* rhombohedral Ba₂AgP (R3̄m): r2SCAN magnetization M 0.00 Bohr magnetons per atom
* monoclinic Tl₂Ge₂O₇ (C2/m): r2SCAN mean atomic volume 13.8 A^3/atom
* tetragonal SrLa₃Al₄O₁₂ (P4/mmm): r2SCAN enthalpy of formation -3.43 eV per atom
* monoclinic TcB₃O₈ (P2₁): r2SCAN+rVV10, with faces that a learned potential relaxed and DFT didn't 5 nm particle formation energy from slabs optimized with a machine learning potential rather than DFT -2.059 eV per atom
* Ba3SrSn2RuO10 (Cmmm): r2SCAN bulk modulus B0 142 GPa
* Ba3NiNb2O9 (P63/mmc): a learned potential, on slabs that it relaxed and DFT didn't weighted surface energy ⟨γ⟩ from the Wulff construction (slabs optimised with an ML potential, not with DFT) 1.19 J/m2, percentage area of the dominant form in the equilibrium habit, from slabs optimised with a machine-learned interatomic potential and not DFT 31 %, Wulff shape flatness (MLIP-relaxed slabs, no DFT relaxation) 1, equilibrium crystal shape (ECS) elongation from MLFF-relaxed slabs without DFT relaxation 1.06, sphericity Ψ of the Wulff construction from slabs optimized with a machine-learned interatomic potential and not with DFT 0.95
* orthorhombic Hf₂₁Te₈Se₆ (Imm2): r2SCAN+rVV10 density ρ 10.82 g/cm3, E_hull (compound itself excluded from the hull) 25 meV/atom, cohesive energy (E_coh) 5.91 eV per atom, DOS at EF 0.35 per eV per atom
* tetragonal Ni₃₄Zn₁₂N₁₁ (P4/mmm): r2SCAN density ρ 8.02 g/cm3, E_hull (compound itself excluded from the hull) 46 meV/atom, cohesive energy (E_coh) 4.14 eV per atom, DOS at EF 0.67 per eV per atom
* (0001)-oriented rhombohedral MgCu₃ surface (R3m): RPBE RPBE-calculated oxygen adsorption energy ΔE_O* 0.21 eV, CO adsorption energy using the revised PBE functional of Hammer, Hansen and Nørskov -0.75 eV, relative adsorption energy Ead(O) − Ead(CO) at the RPBE level 0.96 eV
* (101̄6)-oriented trigonal LiSr₄BiTe₃ surface (P3̄m1): r2SCAN+rVV10 γ_surf 0.54 J/m2
* (110)-oriented orthorhombic ScNi₄Ge surface (Cmmm): RPBE (remark: on the ScNi side of (110), nearest to Ni) RPBE energy barrier for dissociative chemisorption of N₂(g) 0.21 eV, dissociation barrier of adsorbed N₂ (RPBE) 1.54 eV, ETS for N₂ dissociation in RPBE 0.21 eV, dissociative chemisorption energy of N₂ with fragments on neighbouring sites at the RPBE level -1.45 eV
* triclinic Mg₂In₃S₆ (P1): HSE06 calculated bandgap energy 3.10 eV